[DFT (r2SCAN)] Ba2MgAu3Zn4 [P-4m2]: interband ε2 (0.5 eV) = 76, interband ε2 (0.75 eV) = 48, interband ε2 (1 eV) = 34, interband ε2 (1.25 eV) = 28, interband ε2 (1.5 eV) = 20, interband ε2 (2 eV) = 13
[DFT (r2SCAN)] GaZn3Au2 [Pmc21, orthorhombic]: interband ε2 (3 eV) = 10, interband ε2 (5 eV) = 3.5
[DFT (r2SCAN)] NiSn2 [Cmce]: interband ε2 (0.5 eV) = 62, interband ε2 (0.75 eV) = 38, interband ε2 (1 eV) = 35, interband ε2 (1.25 eV) = 27, interband ε2 (1.5 eV) = 27, interband ε2 (2 eV) = 34
[DFT (r2SCAN)] fcc Rb: interband ε2 (3 eV) = 0.16, interband ε2 (5 eV) = 0.05
[DFT (r2SCAN)] La4O3N [Pm-3m, cubic]: interband ε2 (3 eV) = 1.6, interband ε2 (5 eV) = 2.3
[r²SCAN+rVV10] LaSb [P4/mmm]: interband ε2 (0.5 eV) = 35, interband ε2 (0.75 eV) = 25, interband ε2 (1 eV) = 23, interband ε2 (1.25 eV) = 12, interband ε2 (1.5 eV) = 13, interband ε2 (2 eV) = 16
[r²SCAN+rVV10] InCu2Bi2O4Se2 [I4/mmm, tetragonal]: interband ε2 (0.5 eV) = 15, interband ε2 (0.75 eV) = 7.1, interband ε2 (1 eV) = 0.40, interband ε2 (1.25 eV) = 0.44, interband ε2 (1.5 eV) = 0.25, interband ε2 (2 eV) = 1.6
[DFT (r2SCAN)] Hf4AuC2As [P-6m2]: interband ε2 (0.5 eV) = 50, interband ε2 (0.75 eV) = 43, interband ε2 (1 eV) = 37, interband ε2 (1.25 eV) = 40, interband ε2 (1.5 eV) = 16, interband ε2 (2 eV) = 9.0
[DFT (r2SCAN)] In2PdRh2Sc5 [P4/mbm, tetragonal]: interband ε2 (3 eV) = 14, interband ε2 (5 eV) = 9.5
[DFT (r2SCAN)] BaSr5Au6 [Cmmm]: interband ε2 (3 eV) = 5.4, interband ε2 (5 eV) = 5.0
[DFT (r2SCAN)] Sc5RuAu4 [P4/mmm]: interband ε2 (3 eV) = 8.4, interband ε2 (5 eV) = 8.3
[DFT (r2SCAN)] SnRh8Sb2 [Immm, orthorhombic]: interband ε2 (3 eV) = 14, interband ε2 (5 eV) = 6.8